Computed values

We ran MACE-MPA-0+D3(BJ) (machine-learned potential) on an atomically thin sheet of I2 Pb1 (bilayer, parallel stacking, I above subsurface I) and found that its bilayer binding energy is 0.185 J m-2.